Task: estimate the optB88-vdW//rev-vdW-DF2 result for the reaction Ir(acac)(CO)2* → Ir(CO)2* + acac* on Ir(211) precovered with 4.4 Al per nm² (1.82 nm² cell, acac: acetylacetonate) (remark: the same calculation in rev-vdW-DF2 missed its lab check on clean surfaces' barriers; no saddle, as the path falls straight to the products).
Answer: Ea,app along the proposed path (gas-phase reactant as reference) -3.88 eV

Q: What does rev-vdW-DF2 give for O3(ads) → O2(ads) + O(ads) on Ru(10-15) with 1.2 nm⁻² of preadsorbed 2,4-dimethylpentadienyl (1.69 nm² cell, dmpd: 2,4-dimethylpentadienyl) (remark: this method missed its lab check on clean surfaces' barriers; no saddle was found on the path)?
A: The Ea,app along the proposed path (gas-phase reactant as reference) is -4.08 eV.

Q: What does optB88-vdW//rev-vdW-DF2 give for the H2O2* → 2 OH* step on Mo(110) bearing an adlayer of 12.5 CO/nm² (1.12 nm² cell) (remark: the same calculation in rev-vdW-DF2 missed its lab check on clean surfaces' barriers; any barrier to entering the layer is left out; no saddle was found on the path)?
A: The Ea,app along the proposed path (gas-phase reactant as reference) is -0.44 eV.

Q: What does RPBE//rev-vdW-DF2 give for the TiSi2(131) surface step SiFI3(ad) → SiFI2(ad) + I(ad) (Strukturbericht C54, Si/Ti-terminated, cell edges a < b < c) (remark: it probably has a faster way to split; no saddle, as the path falls straight to the products)?
A: The Ea,app along the proposed path (gas-phase reactant as reference) is -1.04 eV.